## LiCaCoH6 [F-43m, cubic]
vdW-DF-C09 results
lowest q = 0 optical phonon frequency ν_opt (minus sign if imaginary): 214.5 cm^-1

## Rb2Zn3S4 [Ibam], Se substituting for S, 1 in 16
DFT (LDA) results
remark: doubtful: it includes the strain energy of another functional's geometry
ΔE_sub: 0.5 eV

## γ′-TaCo3, (311) face, film thickness 4.3 Å
hybrid DFT (HSE06) results
remark: doubtful
E_vac − EF: 4.4 eV

## C15 TaV2 [Fd-3m], Bi substituting for Ta, 25% Bi
MS1 results
N(E) within ~0.4 eV of EF: 1.030 states/eV per atom

## NbWCo10Pt2Al2 [Imm2, orthorhombic]
PET-OMat-S (machine-learned potential) results
speed of sound (shear waves, polycrystal): 2.619 km s⁻¹
ΘD (elastic): 378.3 K

## TiSi4TaC6 [P3m1, trigonal]
r2SCAN+SOC results
N(E) within ~0.4 eV of EF: 0.165 states/eV per atom

## TiV5 [Cmmm, orthorhombic], (100) face, film thickness 6.4 Å
HSEsol results
calculated bandgap energy: 0.0 eV

## V2Ti2O7 [P-1, triclinic]
r2SCAN+rVV10 results
net magnetic moment μ: 0.4 μB/atom

## BaYB12 [P4/mmm, tetragonal], substitutional oxygen impurity at the boron site (O_{B}) (site 1 of 3), 1/24 substitution
DFT (r2SCAN) results
lattice constant a: 4.126 angstrom
c: 8.821 angstrom
⟨d⟩ from the doped site to its 5 NNs: 2.464 angstrom
ΔV_atom/V_atom: 3.360 %

## Ni12AlAgCu2 [P-1]
hybrid DFT (HSE06) results
calculated bandgap energy: 0.0 eV

## ordered W0.6Mo0.4S1.4Se0.6 [Cm, monoclinic], freestanding sheet, 1L
HISS+SOC results
calculated bandgap energy: 1.9 eV

## Cd2STe [R3m], (11-20) surface, 8.7 Å film
DFT (r2SCAN) results
E_vac − E_CBM: 4.0 eV